| Compound | Symmetry | Method | Remark | ΔE$_{mix}$ vs. Fm$\bar{3}$m PtS and Fm$\bar{3}$m PtSe [meV/atom] |
|---|---|---|---|---|
| Pt$_{4}$Se$_{3}$S | Pm$\bar{3}$m | SevenNet-l3i5 (machine-learned potential) | doubtful: the cell and its end members may not have kept one structure | 9.029 |